| crystal | case | functional | remark | infrared intensity (per cell, field normal to the surface) [km/mol] |
|---|---|---|---|---|
| amorphous SiO2 with 4.1 OH/nm² | band of the symmetric C-H stretch of CH2 bonded to C and Si (one mode per cell) at the reacting site before the step O-H* + O-Si(nPr)Cl2* → (O)2Si(nPr)Cl* + HCl (earlier: Si(nPr)Cl3 binds at O-H and loses Cl as HCl), cell area 1.5 nm² | r2SCAN+rVV10 | not checked against measurements; one small patch, and a learned potential made the glass | 0.0 |